Calculated properties

- Si(100)-(2×1), with one H on each dimer atom, inhibitor layer of acetic acid (bound by AcOH + H* → C2H3O2* + H2), 1.18 nm² cell: rev-vdW-DF2//r²SCAN+rVV10 (remark: r2SCAN+rVV10 missed its lab check on layers' densities and losses; this layer may not form) reaction energy per added molecule (from 0 to 0.8 per nm²) -0.71 eV, reaction energy per added molecule (from 0.8 to 1.7 per nm²) -0.76 eV, reaction energy per added molecule (from 1.7 to 2.5 per nm²) -0.74 eV, reaction energy per added molecule (from 2.5 to 3.4 per nm²) -0.81 eV, reaction energy per added molecule (from 3.4 to 4.2 per nm²) -0.68 eV, reaction energy per added molecule (from 4.2 to 5.1 per nm²) -0.73 eV
- bare W(110), inhibitor layer of hexamethyldisilazane (bound by SiMe3(NHSiMe3) → Si2C6H18N* + ½ H2), 1.48 nm² cell: optB88-vdW//r²SCAN+rVV10 (remark: r2SCAN+rVV10 missed its lab check on layers' densities and losses; a molecule has in effect broken) reaction energy per added molecule (from 1.3 to 2 per nm²) -1.24 eV
- non-crystalline SiO$_{2}$ with 4.1 surface OH groups per square nanometer, inhibitor layer of methoxytrimethylsilane (bound by SiMe3(OMe) + H* → SiC3H9* + CH4O), in-plane cell area 1.45 nm²: rev-vdW-DF2//r²SCAN+rVV10 (remark: r2SCAN+rVV10 missed its lab check on layers' densities and losses; one patch of a glass that a learned potential made; the slab has a lower form; this layer may not form) reaction energy per added molecule (from 0 to 0.7 per nm²) -0.44 eV, reaction energy per added molecule (from 0.7 to 1.4 per nm²) -0.46 eV, reaction energy per added molecule (from 1.4 to 2.1 per nm²) -0.22 eV, reaction energy per added molecule (from 2.1 to 2.8 per nm²) -0.01 eV, reaction energy per added molecule (from 2.8 to 3.4 per nm²) 0.36 eV
- Cu (110), bare, inhibitor layer of aniline (bound by aniline → C6H6N* + ½ H2), in-plane cell area 1.08 nm²: optB88-vdW//r²SCAN+rVV10 (remark: r2SCAN+rVV10 missed its lab check on layers' densities and losses) reaction energy per added molecule (from 0 to 0.9 per nm²) -0.98 eV, reaction energy per added molecule (from 0.9 to 1.9 per nm²) -0.66 eV, reaction energy per added molecule (from 1.9 to 2.8 per nm²) -1.22 eV, reaction energy per added molecule (from 2.8 to 3.7 per nm²) -1.12 eV, reaction energy per added molecule (from 3.7 to 4.6 per nm²) -0.19 eV
- non-crystalline HfO$_{2}$ with 6.7 surface OH groups per square nanometer, inhibitor layer of CF3COOH (bound by CF3COOH + OH* → C2O2F3* + H2O), in-plane cell area 1.19 nm²: r²SCAN+rVV10 (remark: this method missed its lab check on layers' densities and losses; one patch of a glass that a learned potential made) reaction energy per added molecule (from 0 to 0.8 per nm²) -0.93 eV, reaction energy per added molecule (from 0.8 to 1.7 per nm²) -0.96 eV, reaction energy per added molecule (from 1.7 to 2.5 per nm²) -0.78 eV, reaction energy per added molecule (from 2.5 to 3.3 per nm²) -0.59 eV, reaction energy per added molecule (from 3.3 to 4.2 per nm²) -0.20 eV, reaction energy per added molecule (from 4.2 to 5 per nm²) 0.19 eV
- non-crystalline Al$_{2}$O$_{3}$ with 7.2 surface OH groups per square nanometer, inhibitor layer of bis(dimethylamino)dimethylsilane (bound by SiMe2(NMe2)2 + H* → SiC4H12N* + C2H7N), in-plane cell area 1.11 nm²: r²SCAN+rVV10 (remark: this method missed its lab check on layers' densities and losses; one patch of a glass that a learned potential made; the full layer is bonded otherwise than a lone molecule; the slab has a lower form) reaction energy per added molecule (from 0.9 to 1.8 per nm²) -1.26 eV, reaction energy per added molecule (from 1.8 to 2.7 per nm²) -0.48 eV
- unmodified AlN (10-10) surface, ordered monolayer of the thiol C12H26S (R-SH → RS* + H*, R = dodecyl, H* on a surface anion): BEEF-vdW on rev-vdW-DF2 geometries (remark: not checked against measurements; a small difference, which magnifies errors) reaction energy per added molecule (on going from 2.59 to 3.24 per nm², negative if favourable) -4.0 eV, reaction energy per added molecule (on going from 3.24 to 4.32 per nm², negative if favourable) -2.8 eV
- TiN (100), bare, inhibitor layer of N,N-dimethylaniline (bound by PhNMe2 → C8H10N* + ½ H2), in-plane cell area 1.78 nm²: r²SCAN+rVV10 (remark: this method missed its lab check on layers' densities and losses; its electronic state is in doubt) reaction energy per added molecule (from 0 to 0.6 per nm²) -0.61 eV, reaction energy per added molecule (from 0.6 to 1.1 per nm²) -0.83 eV, reaction energy per added molecule (from 1.1 to 1.7 per nm²) -0.88 eV, reaction energy per added molecule (from 1.7 to 2.2 per nm²) -1.06 eV, reaction energy per added molecule (from 2.2 to 2.8 per nm²) 1.18 eV
- Mo (110), bare, inhibitor layer of diethyl disulfide (bound by Et2S2 → 2 C2H5S*), in-plane cell area 1.54 nm²: rev-vdW-DF2//r²SCAN+rVV10 (remark: r2SCAN+rVV10 missed its lab check on layers' densities and losses) reaction energy per added molecule (from 0 to 0.7 per nm²) -5.36 eV, reaction energy per added molecule (from 0.7 to 1.3 per nm²) -5.26 eV, reaction energy per added molecule (from 1.3 to 2 per nm²) -5.08 eV, reaction energy per added molecule (from 2 to 2.6 per nm²) -4.24 eV, reaction energy per added molecule (from 2.6 to 3.3 per nm²) -2.86 eV
- Co (0001), bare, inhibitor layer of butylphosphonic acid (bound by BuPO3H2 → PC4H10O3* + ½ H2), in-plane cell area 1.47 nm²: optB88-vdW//r²SCAN+rVV10 (remark: r2SCAN+rVV10 missed its lab check on layers' densities and losses) reaction energy per added molecule (from 4.1 to 4.8 per nm²) -1.99 eV, reaction energy per added molecule (from 4.8 to 5.4 per nm²) -1.91 eV, reaction energy per added molecule (from 5.4 to 6.1 per nm²) 2.10 eV
- bare Ta(110), ordered monolayer of the thiol C8H18S (R-SH → RS* + ½ H2, R = octyl): r²SCAN+rVV10 on rev-vdW-DF2 geometries (remark: not checked against measurements; a small difference, which magnifies errors) reaction energy per added molecule (on going from 3.72 to 4.35 per nm², negative if favourable) -3.3 eV, reaction energy per added molecule (on going from 4.35 to 5.21 per nm², negative if favourable) -2.6 eV
- Ir (111), bare, inhibitor layer of aniline (bound by aniline → aniline*), in-plane cell area 1.59 nm²: r²SCAN+rVV10 (remark: this method missed its lab check on layers' densities and losses; one more molecule would fit) reaction energy per added molecule (from 0.6 to 1.3 per nm²) -2.44 eV, reaction energy per added molecule (from 1.3 to 1.9 per nm²) -1.65 eV